formula; symmetry; case; functional; remark; net magnetic moment μ [μB/atom]; experiment
ramsdellite MnO2; Pnma; (001) surface, 7.0 Å film; DFT (PBEsol); not the ground state; 1.00; -
NiCoFe(010) slab; Imm2; 3.5 Å film; DFT (PBEsol); -; 1.82; -
Co; -; slab model of the (111) surface, about 8 Å thick, with Ni for the outermost Co; DFT-LDA; -; 1.15; -
CoPd2Ni; Pmm2; (110) surface, 8.5 Å film; WC; -; 0.84; -
FeNi(11-20) slab; P-6m2; 4.9 Å film; r2SCAN meta-GGA; -; 1.89; -
NiFeB2(010) slab; Pmc2_1; 3.9 Å film; DFT (PBEsol); -; 0.49; -
Ti2TaHfO8; C2/m; -; HSE06 hybrid DFT; -; 0.08; -
Ni2FeMn(110) slab; Pmmm; 4.2 Å film; optB88-vdW; -; 2.07; -
VSe2; P-3m1; free-standing 2D crystal, 1 layer; r2SCAN meta-GGA; not the ground state; 0.33; -
NiFeB; -; slab model of the (010) surface, about 8 Å thick ({100} on the underlying tetragonal axes), with Co for the outermost Fe; r2SCAN meta-GGA; -; 0.77; -
Mn2P2As3Cl3; P31m; -; rev-vdW-DF2; -; 0.87; -
fcc Fe; Fm-3m; -; revPBE; not the ground state; 1.14; Fe (fcc, Fm-3m): saturation moment per atom 2.5 μB (film, metastable fcc, epitaxial, high-spin, lattice constant 3.65 A)